Ta3Ni in Pm-3n by GGA-PBEsol -> K_0 218 GPa
CaWO4 in I4_1/a, uniaxial [001] strain of -1.5% by GW (G0W0 from PBE) -> computed direct gap E_g,dir 6.037 eV